Simulation summary

According to DFT (r2SCAN), the Al–vacancy complex (Al_Ti–V_O) in antiferrodistortive SrTiO3 (defect charge +1, on the O site having 2 Ti neighbours at 1.96 Å and 4 Sr neighbours at 2.76 Å) (remark: such values missed their lab check, which had only other elements) has an average change in strontium 3d binding energy from its perfect-crystal value for 4 atoms 3.0 Å from the defect center (initial-state approximation) of -0.16 eV, an initial-state shift in Ti 2p core-electron binding energy (ΔCEBE) from its perfect-crystal value, for a single atom 3.2 Å from the defect center of -0.44 eV and an initial-state shift in Sr 3d core-electron binding energy (ΔCEBE) from its perfect-crystal value, for a single atom 3.9 Å from the defect center of 0.06 eV.